Calculated properties

Compound & Space group & Case & Method & Remark & Debye temperature (elastic) [K] & experiment \\
\hline
K$_{2}$H$_{2}$Te & C2/c, no. 15 & - & AM05 & - & 180.2 & - \\
intermetallic Mo$_{4}$CrW$_{5}$Co$_{2}$ & C2/m, no. 12 & lattice parameters set to Mo$_{4}$Mn$_{5}$CrCo$_{2}$ values & PBEsol & - & 490.4 & - \\
In$_{4}$PAs$_{3}$ & Amm2, no. 38 & - & PBEsol & - & 247.3 & - \\
Sr5Bi2OTe & P4/mmm & - & PBEsol & - & 214.8 & - \\
In$_{3}$ScO$_{6}$ (indium scandium oxide) & R$\bar{3}$, no. 148 & lattice parameters set to Y$_{3}$ScO$_{6}$ values & PBEsol & - & 414.6 & - \\
RaMgAsH & P3m1, no. 156 & - & r²SCAN & - & 250.6 & - \\
La$_{3}$Sn$_{4}$Ge$_{2}$ (lanthanum tin germanide) & C2/m, no. 12 & - & PBEsol & - & 225.3 & - \\
intermetallic MgTiGa$_{2}$ & P4/mmm, no. 123 & - & WC & - & 452.9 & - \\
SrLa$_{2}$Te$_{2}$F$_{4}$ & I4/mmm, no. 139 & - & PBEsol & - & 307.3 & - \\
Zr$_{3}$GeP & Cmcm, no. 63 & - & HSE06 & - & 378.5 & - \\
LaTlSeTe & R3m, no. 160 & - & AM05 & - & 171.9 & - \\
In₆GaAlN₆P₂ & Cm & - & SevenNet-0 (machine-learned potential) & - & 310.1 & - \\
Nb$_{3}$CAs & Cmcm, no. 63 & lattice parameters set to V$_{3}$CAs values & PBEsol & - & 563.7 & - \\
Ga3AlNP3 & Pmm2 & - & PET-OMat-S (machine-learned potential) & - & 478.1 & - \\
Sn$_{2}$BO$_{3}$Br & P321, no. 150 & - & r²SCAN & - & 237.6 & - \\
intermetallic Au$_{2}$SnBi & P$\bar{6}$m2, no. 187 & - & PET-OMat-S (machine-learned potential) & - & 109.2 & - \\
Yb$_{2}$O$_{2}$S & P$\bar{3}$m1, no. 164 & pressure: 3 GPa & PBEsol & - & 401.4 & - \\
Ga$_{5}$InP$_{4}$Sb$_{2}$ & Pmm2, no. 25 & - & PET-OMat-S (machine-learned potential) & - & 319.4 & - \\
intermetallic TiRh & P4/mmm, no. 123 & - & PBEsol & - & 350.0 & TiRh (phase not stated): Debye temperature 383 K (calorimetric) \\
Ti$_{2}$CoNiGe$_{2}$ (titanium cobalt nickel germanide) & Pmc2$_{1}$, no. 26 & lattice parameters set to Ti$_{2}$CoIrGe$_{2}$ values & PBEsol & - & 445.1 & - \\
CdSnTe$_{2}$ (cadmium tin telluride) & P4/mmm, no. 123 & lattice parameters set to PbSnTe$_{2}$ values & PBEsol & - & 177.0 & - \\
intermetallic MnRuFeAl & F$\bar{4}$3m, no. 216 & - & PBEsol & not the ground state & 571.1 & - \\
InAsS$_{3}$Se & P1, no. 1 & - & HSE06 & - & 183.1 & - \\
Mn$_{16}$GaGe (manganese gallium germanide) & C2/m, no. 12 & - & PBEsol & - & 535.1 & - \\